Computed values

Calculations on the reaction Hf(NMe2)4 → Hf(NMe2)3* + NMe2* (Hf(NMe2)4 = tetrakis(dimethylamido)hafnium) at a full inhibitor layer of bis(dimethylamino)dimethylsilane (bound by SiMe2(NMe2)2 + H* → SiC4H12N* + C2H7N; 1.4 per nm²), less one molecule per cell, on model native oxide of Cu: Cu₂O(100), bridging OH coverage 5.6 per nm² (10 Pa gas pressure, 1.43 nm² cell) with transition-state theory on HSE06-D3(BJ)//r²SCAN+rVV10 (remark: not checked against measurements; from a constrained structure, not a true saddle; with estimated vibrations) yield a log10 of the rate constant of the reaction from the adsorbed state in s⁻¹ (250 °C) of 5.9. With transition-state theory on HSE06-D3(BJ)//r²SCAN+rVV10, we obtain for the reaction O-[C3H9Si]* + HfCl4 → O-HfCl3* + [C3H9Si]Cl at a full inhibitor layer of (dimethylamino)trimethylsilane (bound by SiMe3(NMe2) + H* → SiC3H9* + C2H7N; 2.7 per nm²) on model native oxide of W: a-WO₃, 4.1 OH nm⁻² (10 Pa gas pressure, 1.46 nm² cell) (remark: not checked against measurements; from a constrained structure, not a true saddle; one patch of a glass that a learned potential made; with estimated vibrations) a log10 of the rate constant of the reaction from the adsorbed state in s⁻¹ (250 °C) of -8.9. Calculations on the reaction O-[C3H9Si]* + HfCpCl3 → O-Hf(C5H5)Cl2* + [C3H9Si]Cl (HfCpCl3 = trichloro(cyclopentadienyl)hafnium) at a full inhibitor layer of (dimethylamino)trimethylsilane (bound by SiMe3(NMe2) + H* → SiC3H9* + C2H7N; 2.8 per nm²), less one molecule per cell, on amorphous SiO₂ with 4.1 OH/nm² (10 Pa gas pressure, 1.45 nm² cell) with transition-state theory on HSE06-D3(BJ)//r²SCAN+rVV10 (remark: not checked against measurements; one patch of a glass that a learned potential made; the slab has a lower form; with estimated vibrations) yield a log10 of the rate constant of the reaction from the adsorbed state in s⁻¹ (250 °C) of -7.5. Calculations on the reaction Ru(tmm)(CO)3 → RuC7H6O3* (in which the surface's Si-N bond parts; Ru(tmm)(CO)3 = tricarbonyl(trimethylenemethane)ruthenium) on amorphous Si3N4 with 4.3 F and 4.3 NH per nm² (1.16 nm² cell, gas at 10 Pa) with transition-state theory on HSE06-D3(BJ)//r²SCAN+rVV10 (remark: r2SCAN+rVV10 missed its lab check on sticking probabilities; its edge-sharing tetrahedra may be unusually reactive; one patch of a glass that a learned potential made; the slab has a lower form; with estimated vibrations) yield a log10 of the rate constant of the reaction from the adsorbed state in s⁻¹ (250 °C) of -7.0. Calculations on the reaction [C6H4N3]* + MoCl5 → Cl* + [C6H4N3]MoCl4 at a full inhibitor layer of benzotriazole (bound by benzotriazole + OH* → C6H4N3* + H2O; 3.6 per nm²), less one molecule per cell, on amorphous Al₂O₃ with 7.2 OH/nm² (10 Pa gas pressure, 1.11 nm² cell) with transition-state theory on optB88-vdW//r²SCAN+rVV10 (remark: not checked against measurements; from a constrained structure, not a true saddle; one patch of a glass that a learned potential made; the slab has a lower form; the true top may be higher; with estimated vibrations) yield a log10 of the rate constant of the reaction from the adsorbed state in s⁻¹ (400 °C) of 1.3. With transition-state theory on ωB97M-V//r²SCAN+rVV10, we obtain for the reaction Ge-H* + Ge2H6 → Ge-GeH3* + GeH4 on Ge(100)-(2×1), with one H on each dimer atom (1.28 nm² cell, gas at 10 Pa) (remark: r2SCAN+rVV10 missed its lab check on sticking probabilities; a lower path may exist; with estimated vibrations) a log10 of the rate constant of the reaction from the adsorbed state in s⁻¹ (250 °C) of -13.7. Calculations on the reaction SiMe2(nOct)(NMe2) → SiMe2(nOct)* + NMe2* (SiMe2(nOct)(NMe2) = (dimethylamino)dimethyl(octyl)silane) on W (110), bare (10 Pa gas pressure, 1.48 nm² cell) with transition-state theory on optB88-vdW//r²SCAN+rVV10 (remark: r2SCAN+rVV10 missed its lab check on sticking probabilities; a lower path may exist; crowded by its periodic images; with estimated vibrations) yield a log10 of the rate constant of the reaction from the adsorbed state in s⁻¹ (250 °C) of 3.5. Calculations on the reaction Ti(NMe2)4 → Ti(NMe2)3* + NMe2* (Ti(NMe2)4 = tetrakis(dimethylamido)titanium) at a full inhibitor layer of butanethiol (bound by BuSH → C4H9S* + ½ H2; 5.7 per nm²), less one molecule per cell, on Ru (0001), bare (10 Pa gas pressure, 1.57 nm² cell) with transition-state theory on rev-vdW-DF2//r²SCAN+rVV10 (remark: not checked against measurements; from a constrained structure, not a true saddle; with estimated vibrations) yield a log10 of the rate constant of the reaction from the adsorbed state in s⁻¹ (250 °C) of -42.3. With transition-state theory on optB88-vdW//r²SCAN+rVV10, we obtain for the reaction AsH3 → AsH2* + H* on amorphous HfO₂ with 6.7 OH/nm² (10 Pa gas pressure, 1.19 nm² cell) (remark: r2SCAN+rVV10 missed its lab check on sticking probabilities; one patch of a glass that a learned potential made; with estimated vibrations) a log10 of the rate constant of the reaction from the adsorbed state in s⁻¹ (250 °C) of -6.5. With transition-state theory on rev-vdW-DF2//r²SCAN+rVV10, we obtain for the reaction SiMe3(OMe) → C4H11OSi* + H* (by C-H scission, with the H going to the surface's N; SiMe3(OMe) = methoxytrimethylsilane) on bare TiN(100) (1.16 nm² cell, gas at 10 Pa) (remark: this method missed its lab check on sticking probabilities; with estimated vibrations) a log10 of the rate constant of the reaction from the adsorbed state in s⁻¹ (250 °C) of 4.1. Calculations on the reaction [C2H3O2]H* + Ru(EtCp)2 → [C2H3O2]Ru(EtCp)* + EtCpH (Ru(EtCp)2 = bis(ethylcyclopentadienyl)ruthenium) at a full inhibitor layer of acetic acid (bound by AcOH + OH* → C2H3O2* + H2O; 3.9 per nm²), less one molecule per cell, on amorphous Ta2O5 with 4.7 OH per nm² (1.27 nm² cell, gas at 10 Pa) with transition-state theory on rev-vdW-DF2//r²SCAN+rVV10 (remark: not checked against measurements; from a constrained structure, not a true saddle; one patch of a glass that a learned potential made; the slab has a lower form; with estimated vibrations) yield a log10 of the rate constant of the reaction from the adsorbed state in s⁻¹ (250 °C) of -8.9. With transition-state theory on HSE06-D3(BJ)//r²SCAN+rVV10, we obtain for the reaction O-H* + Hf(MeCp)2Me(OMe) → O-Hf(MeCp)2(OMe)* + CH4 (Hf(MeCp)2Me(OMe) = methoxo(methyl)bis(methylcyclopentadienyl)hafnium) on amorphous TiO2 with 4.1 OH per nm² (1.46 nm² cell, gas at 10 Pa) (remark: r2SCAN+rVV10 missed its lab check on sticking probabilities; one patch of a glass that a learned potential made) a log10 of the rate constant of the reaction from the adsorbed state in s⁻¹ (250 °C) of 9.4. Calculations on the reaction [CH3O3S]* + HfCl4 → Cl* + [CH3O3S]HfCl3* at a full inhibitor layer of methanesulfonic acid (bound by MeSO3H → CH3SO3* + ½ H2; 5.4 per nm²) on bare Cu(111) (1.48 nm² cell, gas at 10 Pa) with transition-state theory on optB88-vdW//r²SCAN+rVV10 (remark: not checked against measurements; the reference layer relaxed to a lower form; with estimated vibrations) yield a log10 of the rate constant of the reaction from the adsorbed state in s⁻¹ (250 °C) of -0.1. Calculations on the reaction [C2H5O]* + MoO2Cl2 → Cl* + [C2H5O]MoO2Cl* at a full inhibitor layer of ethanol (bound by EtOH → C2H5O* + ½ H2; 5.9 per nm²) on bare Mo(110) (1.54 nm² cell, gas at 10 Pa) with transition-state theory on optB88-vdW//r²SCAN+rVV10 (remark: not checked against measurements; from a constrained structure, not a true saddle; the adsorbed precursor is ionized, so this holds only at about one per cell; the top may be a constrained point on the way into the layer; with estimated vibrations) yield a log10 of the rate constant of the reaction from the adsorbed state in s⁻¹ (400 °C) of 7.5. Calculations on the reaction N-H* + Hf(NMe2)4 → N-Hf(NMe2)3* + HNMe2 (Hf(NMe2)4 = tetrakis(dimethylamido)hafnium) on a-Si₂N₂O surface with 1.7 NH₂ nm⁻², 3.4 OH nm⁻² and 3.4 NH nm⁻² (10 Pa gas pressure, 1.18 nm² cell) with transition-state theory on optB88-vdW//r²SCAN+rVV10 (remark: r2SCAN+rVV10 missed its lab check on sticking probabilities; crowded by its periodic images; its edge-sharing tetrahedra may be unusually reactive; one patch of a glass that a learned potential made; the adsorbed molecule has a nearly broken bond; the saddle may be that of another motion; the slab has a lower form; with estimated vibrations) yield a log10 of the rate constant of the reaction from the adsorbed state in s⁻¹ (250 °C) of 8.0. Calculations on the reaction MoOCl4 → MoOCl3* + Cl* on hydroxylated ZrO₂(1̄11) in the monoclinic phase, with 4.5 bridging OH/nm² (10 Pa gas pressure, 1.33 nm² cell) with transition-state theory on HSE06-D3(BJ)//r²SCAN+rVV10 (remark: r2SCAN+rVV10 missed its lab check on sticking probabilities; includes a rearrangement of the surface; with estimated vibrations) yield a log10 of the rate constant of the reaction from the adsorbed state in s⁻¹ (250 °C) of 4.1.